Calculated properties

Formula & Space group & Method & Remark & Result \\
\hline
PaCF & C2/m & r2SCAN & - & maximum local moment m_max 0.43 Bohr magnetons; saturation magnetization 0.00 T; lowest energy among non-FM spin configurations, referenced to FM -31 meV per magnetic atom \\
Li3FeSiO5 & Pna21 & r2SCAN+U & - & maximum local moment m_max 3.73 Bohr magnetons; saturation magnetization 0.00 T; lowest energy among non-FM spin configurations, referenced to FM -164 meV per magnetic atom \\
Y3NiAlS7 & P63 & r2SCAN & - & maximum local moment m_max 1.37 Bohr magnetons; saturation magnetization 0.00 T; lowest energy among non-FM spin configurations, referenced to FM -32 meV per magnetic atom \\
VMnFe4Si2 & R-3m & r2SCAN & - & maximum local moment m_max 3.01 Bohr magnetons; saturation magnetization 0.54 T; abs((N_↑ − N_↓)/(N_↑ + N_↓)) at EF 100 %; lowest energy among non-FM spin configurations, referenced to FM 8 meV per magnetic atom \\
ScNi3Si2 & P6/mmm & r2SCAN & the magnetic order is undecided & maximum local moment m_max 0.23 Bohr magnetons; saturation magnetization 0.11 T; abs((N_↑ − N_↓)/(N_↑ + N_↓)) at EF 13 %; lowest energy among non-FM spin configurations, referenced to FM 4 meV per magnetic atom \\
C15 ZrCo2 & Fd-3m & r2SCAN & - & maximum local moment m_max 1.39 Bohr magnetons; saturation magnetization 0.56 T; abs((N_↑ − N_↓)/(N_↑ + N_↓)) at EF 33 %; lowest energy among non-FM spin configurations, referenced to FM 47 meV per magnetic atom \\
Mn5As4 & Cmc21 & r2SCAN & - & maximum local moment m_max 3.99 Bohr magnetons; saturation magnetization 0.28 T; abs((N_↑ − N_↓)/(N_↑ + N_↓)) at EF 7 %; lowest energy among non-FM spin configurations, referenced to FM -107 meV per magnetic atom \\
Sc2Ni6B & Fm-3m & r2SCAN & the magnetic order is undecided & maximum local moment m_max 0.15 Bohr magnetons; saturation magnetization 0.09 T; abs((N_↑ − N_↓)/(N_↑ + N_↓)) at EF 48 %; lowest energy among non-FM spin configurations, referenced to FM 3 meV per magnetic atom \\
Sr2Cu(BO3)2 & P21/c & r2SCAN+U & the magnetic order is undecided & maximum local moment m_max 0.68 Bohr magnetons; saturation magnetization 0.086 T; lowest energy among non-FM spin configurations, referenced to FM 0.0 meV per magnetic atom \\
MgV3O8 & C2/m & r2SCAN+U & the magnetic order is undecided & maximum local moment m_max 0.79 Bohr magnetons; saturation magnetization 0.08 T; lowest energy among non-FM spin configurations, referenced to FM -0.2 meV per magnetic atom \\
Y3Si & Pnma & r2SCAN & the magnetic order is undecided & maximum local moment m_max 0.16 Bohr magnetons; saturation magnetization 0.11 T; abs((N_↑ − N_↓)/(N_↑ + N_↓)) at EF 19 %; lowest energy among non-FM spin configurations, referenced to FM 1 meV per magnetic atom \\
potassium iron(III) diphosphate & P21/c & r2SCAN+U & - & maximum local moment m_max 4.06 Bohr magnetons; saturation magnetization 0.00 T; lowest energy among non-FM spin configurations, referenced to FM -13 meV per magnetic atom \\
Ni5Pt2 & P4/mmm & r2SCAN & - & maximum local moment m_max 0.92 Bohr magnetons; saturation magnetization 0.67 T; abs((N_↑ − N_↓)/(N_↑ + N_↓)) at EF 75 %; lowest energy among non-FM spin configurations, referenced to FM 22 meV per magnetic atom \\
Fe11O12 & P-1 & r2SCAN+U+rVV10 & - & maximum local moment m_max 3.87 Bohr magnetons; saturation magnetization 0.00 T; lowest energy among non-FM spin configurations, referenced to FM -54 meV per magnetic atom \\
PuSb3 & C2/m & r2SCAN & - & maximum local moment m_max 5.16 Bohr magnetons; saturation magnetization 0.00 T; abs((N_↑ − N_↓)/(N_↑ + N_↓)) at EF 0.00 %; lowest energy among non-FM spin configurations, referenced to FM -47 meV per magnetic atom \\
CaCu3Sn4O12 & Im-3 & r2SCAN+U & - & maximum local moment m_max 0.70 Bohr magnetons; saturation magnetization 0.16 T; lowest energy among non-FM spin configurations, referenced to FM 1 meV per magnetic atom \\